DFT results

r2SCAN molecular dynamics run on bare W(100), one impact of a neutral 15 eV He atom, incident along the normal, on a line that passes 1.81 Å from W at the top and 1.89 Å from W at the top, slab at 0 K (remark: not checked against measurements; one trajectory, not a mean) finished: relaxed depth of the He that stays (below the host's highest atom, negative above it) = 8.4 Å, distance from the He that stays to the nearest W atom (after relaxing) = 1.85 Å, number of the slab's bonds left broken (between the atoms that remain, after relaxing) = 0.00